Computed values

crystal & space group & case & theory & isotropic ¹⁷O hyperfine coupling a [MHz] & axial ¹⁷O hyperfine coupling b (A∥ = a + 2b) [MHz] & quadrupole coupling eQVzz/h of ¹⁷O [MHz] & net spin on the atom (in its Voronoi cell) [electrons] \\
\hline
monoclinic HfO2 & P21/c & N on O's site next to Sn on Hf's site, charge +2, spin 1/2, on the O site with 3 Hf at a mean 2.08 Å, about C1 symmetry, nucleus: O with 3 Hf at 2.05 to 2.11 Å, 2.71 Å from the atom with the most spin & PBEsol on HSE06 geometries & -7.84 & -6.32 & -0.71 & 0.039 \\